Formula & Case & Method & Remark & Quadrupole coupling C_Q of ¹⁷O [MHz] \\
\hline
amorphous phase of InGaZnO$_4$ (3 K/ps quench) & O atom (bonded to 1 In, 1 Ga and 1 Zn; 2.61 Å from the defect) at interstitial H (charge -1; as a hydroxyl; nearest metals Zn at 2.2 Å, In at 2.6 Å, Ga at 2.6 Å, In at 2.7 Å and In at 2.8 Å) & HSE06 on r2SCAN geometries & such values missed their lab check; a learned potential made the glass; metals trap two of the electrons, and in HSE06 such forms are almost never as stable as charge +1; includes a lasting rearrangement of the glass & 5.05 \\